Simulation summary

Q: What does DFT-PBE give for Heusler MnNi₂Si?
A: The magnetic moment per atom is 0.96 Bohr magnetons per atom.